Calculated properties

We ran vdW-DF-cx on Heusler Co2MnGa (Fm-3m, cubic) (biaxial ε∥ = +2%, (111) plane) and found that its net moment is 1.0 μB/atom. In the lab, unstrained Co2MnGa (cubic Heusler, Fm-3m) shows a saturation moment per atom of 1.01 μB.
We ran r²SCAN on the europium ruthenium iridium germanide EuRuIrGe2 (F222, orthorhombic) and found that its net moment is 1.4 μB/atom.
We ran GGA-PBEsol on the vanadium molybdenum tantalum oxide VMoTaO6 (P4_2nm, tetragonal) (remark: not the ground state) and found that its net moment is 0.4 μB/atom.
We ran TM on Cu2Si2S3O3 (Pmm2, orthorhombic) and found that its net moment is 0.0 μB/atom.
When the lithium ruthenium bismuth oxide LiRuBi2O6 (R3, rhombohedral) is calculated with r²SCAN+SOC (remark: not the ground state), the net moment is 0.3 μB/atom.
We ran vdW-DF-C09 on intermetallic Pd2Ni (I4/mmm, tetragonal) (+3% uniaxial strain parallel to [001]) and found that its net moment is 0.5 μB/atom.
We ran r²SCAN+rVV10 on the nickel tin fluoride NiSnF6 (R-3, rhombohedral) and found that its net moment is 0.2 μB/atom.
When MnSiO3 (R-3, rhombohedral) (using the MnGeO3 cell parameters) is calculated with DD-RSH-CAM, the net moment is 0.0 μB/atom.
We ran HISS on the zinc iron antimonide ZnFeSb (P4/nmm, tetragonal) (using the CuFeSb cell parameters) and found that its net moment is 1.0 μB/atom.
When intermetallic CoRh (Amm2, orthorhombic) is calculated with HSE12 (remark: doubtful: the cell isn't fully relaxed), the net moment is 1.6 μB/atom.
We ran LDA on the lithium iron fluoride LiFeF4 (Cmmm, orthorhombic) and found that its net moment is 0.0 μB/atom.
We ran HSE on intermetallic NiLi7 (Fm-3m, cubic) (using the NiAg7 cell parameters) and found that its net moment is 0.1 μB/atom.
We ran r²SCAN on the strontium copper oxide SrCu3O4 (Cmmm, orthorhombic) (-1.5% uniaxial strain parallel to [010]) and found that its net moment is 0.1 μB/atom.
We ran vdW-DF2 on intermetallic Ir2Ni (P-3m1, trigonal) and found that its net moment is 0.0 μB/atom.
When Heusler TiCo2Ge is calculated with MS1, the net moment is 0.5 μB/atom. Experimentally, it has a saturation moment per atom of 0.5 μB (low temperature compared to Tc, SQUID magnetometry).
We ran r²SCAN on intermetallic V2MoFe (Fm-3m, cubic) (using the V2CrFe cell parameters) and found that its net moment is 0.0 μB/atom.
When the strontium cobalt fluoride SrCoF6 (R-3m, rhombohedral) (+0.75% uniaxial strain parallel to [1-100]) is calculated with r²SCAN, the net moment is 0.6 μB/atom.
When intermetallic Y2Co2RhSn (C2/m, monoclinic) is calculated with r²SCAN (remark: doubtful: it relaxed to a cell whose proportions differ from the given one's by over 8%), the net moment is 0.4 μB/atom.
When the vanadium selenide VSe2 (P6_3/mmc, hexagonal) (using the VS2 cell parameters) is calculated with BEEF-vdW, the net moment is 0.3 μB/atom.
When Ba2Co2Zn (R-3m) is calculated with LDA, the net moment is 0.4 μB/atom.
When ilmenite-type MnNiO3 (-3% (0001) biaxial strain, out-of-plane dimension fixed) is calculated with MGGAC, the net moment is 0.2 μB/atom. In the lab, unstrained MnNiO3 (ilmenite, R-3) shows a saturation moment per atom of 0.14 μB (approximate, per formula unit).
When Co2P2O7 (C2/m, monoclinic) is calculated with r²SCAN, the net moment is 0.5 μB/atom.
We ran r²SCAN on Fe6Co3Si2Ge (C2/m, monoclinic) and found that its net moment is 1.7 μB/atom.
We ran LDA on the rhenium silver fluoride ReAgF6 (R-3, rhombohedral) and found that its net moment is 0.2 μB/atom.